DFT results

* clean monoclinic ZrO$_2$(001), ordered monolayer of the thiol C10H5F17S (R-SH → RS* + H*, R = 1H,1H,2H,2H-perfluorodecyl, H* on a surface anion), 2.48 molecules per nm², 2 per cell: optB88-vdW on rev-vdW-DF2 geometries (remark: this kind of calculation missed its lab check; such changes were mostly too negative; the surface may rebuild to a lower form; includes a rearrangement of the surface) change in work function on coating (the step in the vacuum level, with no band bending) 0.37 eV
* hydroxylated α-Al2O3(1-102), with 4.1 terminal OH and 4.1 bridging OH per nm², ordered monolayer of the aminosilane C10H17NSi (O-H* + R-SiMe2(NMe2) → O-SiMe2R* + HNMe2, R = phenyl), 2.05 molecules per nm², 1 per cell: optB88-vdW on rev-vdW-DF2 geometries (remark: this kind of calculation missed its lab check; such changes were mostly too negative) change in work function on coating (the step in the vacuum level, with no band bending) 0.03 eV
* uncoated wurtzite-phase ZnO (10$\bar{1}$0), ordered monolayer of the carboxylic acid C13H23F3O2 (R-COOH → RCOO* + H*, R = 12,12,12-trifluorododecyl, H* on a surface anion), 3.98 molecules per nm², 2 per cell: r²SCAN+rVV10 on rev-vdW-DF2 geometries (remark: this kind of calculation missed its lab check; such changes were mostly too negative) change in work function on coating (the step in the vacuum level, with no band bending) 0.70 eV
* bare Ta(110) substrate, ordered monolayer of the alcohol C8H18O (R-OH → RO* + ½ H2, R = octyl), 4.35 molecules per nm², 1 per cell: optB88-vdW on rev-vdW-DF2 geometries (remark: this kind of calculation missed its lab check; such changes were mostly too negative; noisy by about 0.05 eV) change in work function on coating -2.27 eV
* bare Al(111), ordered monolayer of the phosphonic acid C11H26NO3P (R-PO(OH)2 → RPO3H* + ½ H2, R = 11-aminoundecyl), 3.63 molecules per nm², 1 per cell: optB88-vdW on rev-vdW-DF2 geometries (remark: this kind of calculation missed its lab check; such changes were mostly too negative; noisy by about 0.05 eV; a thicker slab binds a little more weakly) change in work function on coating -2.30 eV
* pristine RuO$_2$(110), ordered monolayer of the carboxylic acid C13H26O2 (R-COOH → RCOO* + H*, R = dodecyl, H* on a surface anion), 3.4 molecules per nm², 2 per cell: r²SCAN+rVV10 on rev-vdW-DF2 geometries (remark: this kind of calculation missed its lab check; r2SCAN+rVV10's magnetism here may be an artefact; such changes were mostly too negative; without spin, though the layer may be magnetic) change in work function on coating -0.76 eV
* clean rutile TiO$_2$(110), ordered monolayer of the amine C6H7N (R-NH2 → RNH2*, R = phenyl), 5.23 molecules per nm², 2 per cell: rev-vdW-DF2 (remark: this kind of calculation missed its lab check; sensitive to the slab's thickness; such changes were mostly too negative; not every molecule is bonded to the surface) change in work function on coating (the step in the vacuum level, with no band bending) -0.63 eV
* bare (0001) surface of θ-TaN ending in an Ta layer, ordered monolayer of the thiol C10H5F17S (R-SH → RS* + ½ H2, R = 1H,1H,2H,2H-perfluorodecyl), 3.36 molecules per nm², 1 per cell: r²SCAN+rVV10 on rev-vdW-DF2 geometries (remark: this kind of calculation missed its lab check; such changes were mostly too negative) change in work function on coating -0.71 eV
* bare CoSi2(111), ending in a Si-Co-Si trilayer, ordered monolayer of the thiol C10H5F17S (R-SH → RS* + ½ H2, R = 1H,1H,2H,2H-perfluorodecyl), 3.28 molecules per nm², 2 per cell: r²SCAN+rVV10 on rev-vdW-DF2 geometries (remark: this kind of calculation missed its lab check; such changes were mostly too negative) change in work function on coating -0.19 eV
* pristine TiN(100), ordered monolayer of the phosphonic acid C18H39O3P (R-PO(OH)2 → RPO3H* + ½ H2, R = octadecyl), 4.48 molecules per nm², 2 per cell: optB88-vdW on rev-vdW-DF2 geometries (remark: this kind of calculation missed its lab check; such changes were mostly too negative; noisy by about 0.05 eV) change in work function on coating 0.42 eV
* pristine AlN(10$\bar{1}$0), ordered monolayer of the thiol C12H23F3S (R-SH → RS* + H*, R = 12,12,12-trifluorododecyl, H* on a surface anion), 2.59 molecules per nm², 2 per cell: rev-vdW-DF2 (remark: this kind of calculation missed its lab check; such changes were mostly too negative) change in work function on coating (the step in the vacuum level, with no band bending) -0.05 eV
* pristine MgO(100), ordered monolayer of the carboxylic acid C9H18O2 (R-COOH → RCOO* + H*, R = octyl, H* on a surface anion), 4.55 molecules per nm², 2 per cell: optB88-vdW on rev-vdW-DF2 geometries (remark: this kind of calculation missed its lab check; such changes were mostly too negative) change in work function on coating (the step in the vacuum level, with no band bending) 1.00 eV